Sr3Hg2SnGe (space group C2/c) by LDA (VWN) (remark: doubtful: it includes the strain energy of another functional's geometry) -> energy of mixing from Sr3Hg2Sn2 and Sr3Hg2Ge2 in the Immm structure 9.642 meV/atom
Sr$_{6}$Hg$_{4}$SnGe$_{3}$ (space group C2, monoclinic) by LDA (remark: doubtful: it includes the strain energy of another functional's geometry) -> energy of mixing from Sr3Hg2Sn2 and Sr3Hg2Ge2 in the Immm structure 8.958 meV/atom